First-principles data

| compound | symmetry | functional | result | experiment |
|---|---|---|---|---|
| RuTiYO$_6$ | No. 33 | HSE06, on the structure from r2SCAN | ion-clamped dielectric constant 6.50 | - |
| V$_4$Ga$_2$O$_{13}$ | No. 12 | r2SCAN+U | ion-clamped dielectric constant 5.54; frequency of the lowest-lying optical mode 69 cm-1; highest Γ-point phonon frequency including LO–TO splitting 1052 cm-1; highest principal index of refraction 2.47; maximum principal value of the vanadium Born effective charge tensor 8.07 e | - |
| chalcopyrite BeSiAs2 | I-42d | r2SCANh | ion-clamped dielectric constant 9.15; lowest optical phonon frequency ω$_{opt}$(Γ) 131 cm-1; highest Γ-point phonon frequency including LO–TO splitting 561 cm-1 | - |
| Na$_{12}$Sr$_2$CaC$_9$N$_{18}$ | No. 164 | r2SCAN | ion-clamped dielectric constant 2.89; frequency of the lowest-lying optical mode 83 cm-1; highest Γ-point phonon frequency including LO–TO splitting 2136 cm-1; dielectric factor 1/ε∞ − 1/ε0 in the Fröhlich coupling 0.222 | - |
| HfP$_2$O$_7$ | No. 14 | r2SCAN | ion-clamped dielectric constant 2.64; lowest optical phonon frequency ω$_{opt}$(Γ) 41 cm-1; highest Γ-point phonon frequency including LO–TO splitting 1278 cm-1 | - |
| CrCaP$_2$O$_7$ | No. 14 | PBEsol+U | ion-clamped dielectric constant 3.07; frequency of the lowest-lying optical mode 71 cm-1; highest Γ-point phonon frequency including LO–TO splitting 1176 cm-1; dielectric factor 1/ε∞ − 1/ε0 in the Fröhlich coupling 0.202 | - |
| Lu$_4$Sr$_3$O$_9$ | No. 155 | r2SCAN0 | ion-clamped dielectric constant 3.38; lowest optical phonon frequency ω$_{opt}$(Γ) -49 cm-1; highest Γ-point phonon frequency including LO–TO splitting 697 cm-1 | - |
| MgW2O7 | P21/m | r2SCANh | ion-clamped dielectric constant 3.45; lowest optical phonon frequency ω$_{opt}$(Γ) 50 cm-1; highest Γ-point phonon frequency including LO–TO splitting 1078 cm-1 | - |
| Sc$_2$Li$_2$CO$_2$ | No. 166 | r2SCAN | ion-clamped dielectric constant 7.85; lowest optical phonon frequency ω$_{opt}$(Γ) 178 cm-1; highest Γ-point phonon frequency including LO–TO splitting 719 cm-1; frequency of the softest polar mode 178 cm-1; static birefringence 3.09 | - |
| cubic ZnO$_2$ | - | r2SCANh | ion-clamped dielectric constant 3.55; lowest optical phonon frequency ω$_{opt}$(Γ) 135 cm-1; highest Γ-point phonon frequency including LO–TO splitting 933 cm-1 | - |
| AlCdCaKS$_4$ | No. 7 | r2SCAN | ion-clamped dielectric constant 4.27; lowest optical phonon frequency ω$_{opt}$(Γ) 54 cm-1; highest Γ-point phonon frequency including LO–TO splitting 494 cm-1; average frequency ω$_{avg}$ of the polar lattice vibrations 167 cm-1 | - |
| WHfMgO$_6$ | No. 146 | r2SCAN | ion-clamped dielectric constant 4.47; lowest optical phonon frequency ω$_{opt}$(Γ) 147 cm-1; highest Γ-point phonon frequency including LO–TO splitting 939 cm-1; average frequency ω$_{avg}$ of the polar lattice vibrations 198 cm-1 | - |
| CdBaSiS$_4$ | No. 40 | r2SCAN | ion-clamped dielectric constant 4.58 | - |
| CdBaGeS$_4$ | No. 40 | r2SCAN | ion-clamped dielectric constant 4.82 | - |
| Ti$_2$HgSrO$_6$ | No. 105 | r2SCANh | ion-clamped dielectric constant 5.78; lowest optical phonon frequency ω$_{opt}$(Γ) -91 cm-1; highest Γ-point phonon frequency including LO–TO splitting 798 cm-1 | - |
| NaFe$_3$S$_2$O$_{14}$H$_6$ | No. 5 | PBEsol+U | ion-clamped dielectric constant 3.83; lowest optical phonon frequency ω$_{opt}$(Γ) 44 cm-1; highest Γ-point phonon frequency including LO–TO splitting 3405 cm-1; average frequency ω$_{avg}$ of the polar lattice vibrations 68 cm-1 | - |
| LuLiF$_4$ | No. 14 | r2SCAN | ion-clamped dielectric constant 2.32; lowest optical phonon frequency ω$_{opt}$(Γ) 1 cm-1; highest Γ-point phonon frequency including LO–TO splitting 591 cm-1 | - |
| NbZrAcO$_6$ | No. 33 | PBE0 | ion-clamped dielectric constant 4.38; lowest optical phonon frequency ω$_{opt}$(Γ) 55 cm-1; highest Γ-point phonon frequency including LO–TO splitting 835 cm-1 | - |
| Mn$_2$Sr$_3$O$_7$ | No. 139 | PBEsol+U, on the structure from r2SCAN | ion-clamped dielectric constant 7.39 | - |
| FeBe$_3$O$_4$ | No. 215 | HSE06, on the structure from r2SCAN+U | ion-clamped dielectric constant 3.46 | - |
| monoclinic WO3 | P21/c | r2SCAN+U | ion-clamped dielectric constant 5.25; frequency of the lowest-lying optical mode 35 cm-1; highest Γ-point phonon frequency including LO–TO splitting 1075 cm-1; highest principal index of refraction 2.43; maximum principal value of the tungsten Born effective charge tensor 10.13 e | electronic permittivity = 5 (300 K) |
| GdNdO$_3$ | No. 33 | HSE06, on the structure from r2SCAN | ion-clamped dielectric constant 4.03 | - |
| Nb2Mo4O17 | P-1 | r2SCAN | ion-clamped dielectric constant 5.03; lowest optical phonon frequency ω$_{opt}$(Γ) 18 cm-1; highest Γ-point phonon frequency including LO–TO splitting 1037 cm-1; average frequency ω$_{avg}$ of the polar lattice vibrations 192 cm-1 | - |
| KSrIrWO6 | F-43m | r2SCAN+U | ion-clamped dielectric constant 7.30; frequency of the lowest-lying optical mode 48 cm-1; highest Γ-point phonon frequency including LO–TO splitting 870 cm-1; highest principal index of refraction 2.70; maximum principal value of the tungsten Born effective charge tensor 10.47 e | - |